- beryllium in contact with cadmium sulfide (10-10): r²SCAN with HSE06 band edges (remark: this method failed a lab check: a barrier's change between two contacts on one III–V crystal; this method failed a lab check: a barrier's change between two nitrides or other such compounds on Si or Ge) n-SBH -0.22 eV, p-SBH 2.38 eV
- GaSb/Al0.5Ga0.5As0.5Sb0.5 on GaSb(110): HSE06 + SOC conduction band step from GaSb to Al0.5Ga0.5As0.5Sb0.5 -0.189 eV, valence band step from Al0.5Ga0.5As0.5Sb0.5 to GaSb 0.375 eV, calculated Eg(GaSb) 0.593 eV, calculated Eg(Al0.5Ga0.5As0.5Sb0.5) 0.779 eV
- Au(001)/GaAs(001) contact with Pt substituted for Au at the interface, areal density 1.56 × 10¹⁴ cm⁻²: r2SCAN (remark: an idealized interface; this method failed its lab check on Si and Ge) energy change on moving the impurity from the main interface site to a substitutional site in the first gold atomic layer 0.00 eV, energy for Au-site substitution in the second atomic layer of Au with respect to the main interfacial site 0.39 eV, energy of the substitutional solute deep inside the Au region, relative to the primary interface site 0.34 eV
- 4H-SiC with an a-Sc0.7Zr0.3O1.65 overlayer: r2SCAN (remark: a learned potential made the glass) volumetric mass density of the gate dielectric 4.135 g cm⁻³, insulator's high-frequency relative permittivity ε∞ 4.194
- P_Si substitutional impurity at the NiSi2(111)∥Si(111) interface, type-B orientation, areal density 1.95 × 10¹⁴ cm⁻²: HSE06 (remark: a lone dopant may differ; an idealized interface; the same calculation in r2SCAN failed its lab check) energy of the substitutional solute deep inside the Si region, relative to the primary interface site 0.58 eV, energy difference ΔE (substitutional site in the 3rd Si atomic plane minus main interfacial site) 0.29 eV, energy for Si-site substitution in the second atomic layer of Si with respect to the main interfacial site 0.09 eV, energy change on moving the impurity from the main interface site to a substitutional site in the first silicon atomic layer 0.00 eV, site energy when replacing silicon in the interior of NiSi2, with the main interface site taken as zero 0.85 eV
- SiC2N4(111) on top of hafnium disulfide (0001): r²SCAN+rVV10 work of interfacial separation 0.67 J/m^2, smallest cross-interface atomic separation 2.05 Å, interfacial dipole -0.72 eV
- cobalt(0001) coating on α-silicon nitride-structured silicon nitride (0001): r²SCAN+rVV10 with HSE06 band edges n-SBH 3.79 eV
- indium(I) iodide (111) on top of NaInSe2(10-14): r²SCAN+rVV10 work of interfacial separation 0.36 J/m^2, smallest cross-interface atomic separation 3.04 Å, interfacial dipole 0.11 eV